4H-SiC (P63mc), B-for-C substitution (B_C), 4H, q = +1, S = 1, C(k) site, approx. Cs point group by PBEsol on HSE06 geometries (remark: such values missed their lab check; the ground state is unsure; not corrected for spin contamination; values under 150 MHz may be the supercell's) -> ZFS parameter D (spin-spin only) 1826 MHz, magnitude of the transverse zero-field splitting from dipolar spin-spin coupling alone 30 MHz